Compound, Space group, Theory, Result, observed
NdOs2, P63/mmc, r2SCAN, (ρλ)_max (worst transport axis) 12.0 ×10⁻¹⁶ Ω m², -
CsYbGaTe3, Cmcm, r²SCAN+rVV10, saturation magnetic polarisation Js 0.011 T; spin polarisation at the Fermi level -84 %, -
Ga2NbTi3N2, P3m1, r2SCAN, average Bader charge of Ti 1.46 e; average Bader charge of Nb 1.10 e; average Bader charge of Ga -0.90 e; average Bader charge of N -1.85 e, -
norbergite (Mg3SiO4F2), -, r2SCAN, energy above hull (E_hull) 0.0 meV atom⁻¹; cohesive energy 5.61 eV/atom; density 3.21 g cm⁻³, "density = 3.194 g/cm³ (norbergite, 298 K, X-ray diffraction)"
AuPtLaSr, Amm2, r2SCAN, zz component of the Sr electric-field-gradient tensor in its principal axis system 1.32 ×10²¹ V/m²; ηQ(Sr) 0.50; magnitude of CQ(Sr) 9.74 MHz; highest nuclear quadrupole resonance frequency of strontium 1.59 MHz; zz component of the La electric-field-gradient tensor in its principal axis system 5.03 ×10²¹ V/m²; ηQ(La) 0.72, -
AuAgRb4As2, C2/m, r²SCAN + SOC, spin splitting ΔEVB 0.00 meV; spin-splitting coefficient αVB 0.00 eV Å; spin splitting of the conduction band 0.00 meV; spin-splitting coefficient αCB 0.00 eV Å, -
CuBaO2Br, Cmcm, r2SCAN, formation energy from the elements -1.81 eV/atom, -
PuBi2Cs3Te6, C2/m, HSE06, calculated bandgap energy 2.13 eV, -
Pd6CoV2, Fmmm, r2SCAN, "ħω_p 4.40 eV; vF,rms 3.91 ×10⁵ m/s; ρλ 11.5 ×10⁻¹⁶ Ω m²; minimum plasma energy ħω_p 3.73 eV; largest principal value of ωp 4.84 eV; ρ0λ along the best axis 9.68 ×10⁻¹⁶ Ω m²", -
CrMnIrGa, F-43m, r2SCAN, formation energy from the elements -0.42 eV/atom, -
Ce3PbSn6, Cmmm, r2SCAN, Bader volume averaged over Ce sites 22.8 Å³; Bader volume averaged over Pb sites 27.9 Å³; Bader volume averaged over Sn sites 30.5 Å³, -
W2Ti4C3As3, C2/c, r2SCAN, calculated Eg (with SOC) 0.00 eV, -